## Al(C2H5)3/Al3Sc(111) adsorption system (Al/Sc-terminated, precovered with 10.3 Sc atoms nm⁻²), simulation cell of 1.16 nm² in the surface plane
optB88-vdW//rev-vdW-DF2 results
remark: the same calculation in rev-vdW-DF2 missed its lab check on clean surfaces; the surface itself rearranges
adsorption energy (negative values indicate binding): -2.95 eV
adsorption energy difference from the bare surface (positive if weaker): -1.46 eV

## reaction Mo((CH3)3CN)2Cl2* → Mo(CH3C(CH2)(CH3)N)((CH3)3CN)Cl2* + H* on Mo(110)
rev-vdW-DF2 results
remark: this method missed its lab check; it probably has a faster way to split
energy barrier for the surface reaction from the adsorbed initial state: 0.70 eV
Ea,app (from the gas-phase reactant): -4.83 eV

## thermal ALD cycle RuCl4 / purge / B2H6 / purge for Ru on Ru(0001), doses: 10 Pa for 2 s then 100 Pa for 10 s, with 5 s purges
a mean-field microkinetic model on r²SCAN+rVV10//rev-vdW-DF2 (worse than guessing on published processes) results
remark: this model missed its lab check; the precursor may be bound too weakly, as this method favours another spin; self-limited growth; the outcome rests on a by-product's vapour pressure, which is very unsure
net growth per cycle (GPC) of Ru at 400 °C: 22 atoms/nm²

## H-precovered Rh(111) (7.9 H per nm²) with adsorbed H2, simulation cell of 1.01 nm² in the surface plane
rev-vdW-DF2 results
remark: this method missed its lab check on clean surfaces; it may split as it lands
adsorption energy difference from the bare surface (positive if weaker): 0.07 eV

## a-In–Ga–Zn–O with cation ratio In:Ga:Zn = 3:1:2, O atom (bonded to 1 In, 1 Ga and 2 Zn at 1.87 to 2.15 Å), melt-quench model no. 1, without defects
LAK on r²SCAN geometries results
remark: such values missed their lab check; a learned potential made the glass
¹⁷O NMR quadrupolar coupling parameter C_Q: 2.66 MHz

## interstitial H in amorphous InGaZnO4 of low density (4.75 g/cm³), mean over O sites bonded to 1 In + 2 Zn
r2SCAN results
remark: a learned potential made the glass; not checked against measurements
energy relative to the average O site, charge +1: -0.38 eV

## Cu substitutional at the S site of freestanding single-layer 2H-MoS2
HSE06 results
remark: such values missed their lab check
ε(+1/0) − Ev: 0.75 eV
Ec − ε(+1/0): 1.47 eV
charge-state transition energy E(+1/0) on the absolute vacuum scale: -5.62 eV
ε(0/−1) − Ev: 1.70 eV
Ec − ε(0/−1): 0.52 eV
charge-state transition energy E(0/-1) on the absolute vacuum scale: -4.67 eV

## 2×1-reconstructed clean Si(001), reaction GeH4(g) → GeH3* + H* (dissociative adsorption) at facing atoms of two dimer rows (bare Si and bare Si), 2.36 nm² slab cell
transition-state theory on RPBE//r²SCAN+rVV10 results
remark: r2SCAN+rVV10 missed its lab check on barriers; a state with two lone dangling bonds may have a lower, spin-polarized form
log10 r (r in s⁻¹ per free site), from the gas phase at 1 Torr and 600 °C: 0.7
log10 r (r in s⁻¹ per free site), from the gas phase at 1 Torr and 800 °C: 1.1
log10 r (r in s⁻¹ per free site), from the gas phase at 1 Torr and 1000 °C: 1.4

## isolated slab with 6 metal-atom layers built from bulk P21/c HfO2 in the (100) orientation, adsorbate density 2 H2O/27 Å² on each face
HSE06 on r²SCAN+rVV10 geometries results
remark: not checked against measurements; sensitive to the arrangement of H; the k-mesh can miss a band edge
bulk-referenced electron affinity (average of the two surfaces): 2.28 eV

## amorphous HfO2 capacitor with Ti3AlC(001) electrodes, Ti atom (bonded to 2 O at 2.02 to 2.54 Å, 1 C at 2.14 Å and 3 Al at 2.76 to 3.12 Å; in the electrode's outer plane) in a stack
r²SCAN ΔSCF results
remark: atoms' shifts narrowly missed their lab check; one small model of the interface; the stack's own moments are left out
Ti 2p3/2 core-electron binding energy (CEBE) from the Fermi level, with one-line calibration to experiment: 454.88 eV
XPS binding-energy shift of Ti 2p referenced to the average line in the electrode's interior: 0.66 eV

## the gas-phase ligand exchange Pt(MeCp)(CH3)3 + SiH2Cl2 → Pt(MeCp)(CH3)2Cl + SiH2ClCH3
transition-state theory with Eckart tunneling on ωB97M-V//ωB97X-D3(BJ) results
remark: not checked against measurements; part of the path wasn't followed, so the barrier may be higher
decadic logarithm of the reaction rate constant in cm³ per molecule per second at 100 °C in the high-pressure limit: -38.4
decadic logarithm of the reaction rate constant in cm³ per molecule per second at 200 °C in the high-pressure limit: -33.6
decadic logarithm of the reaction rate constant in cm³ per molecule per second at 300 °C in the high-pressure limit: -30.5
decadic logarithm of the reaction rate constant in cm³ per molecule per second at 400 °C in the high-pressure limit: -28.2

## clean W(100) surface, one impact of a neutral 8 eV He atom, incident along the normal, on a line that passes 0.35 Å from W 1.5 Å below the top and 1.87 Å from W 3.1 Å below the top, slab at 0 K
r²SCAN molecular dynamics results
remark: one trajectory, not a mean
depth of the lowest point of the He trajectory below the topmost target atom (negative above it): 0.28 Å
shortest distance reached between the projectile and any tungsten atom: 1.35 Å
peak recoil kinetic energy of any single W atom in the slab: 0.39 eV